Task: estimate the HSE06 hybrid DFT result for CsHg₃Cl₅ (cesium mercury chloride) in I4mm.
Answer: calculated E_g (direct) 3.12 eV

Q: What does r2SCAN meta-GGA give for NaGdCu₆O₈ (sodium gadolinium copper oxide) in Pm3̄?
A: The calculated E_g (direct) is 0.50 eV.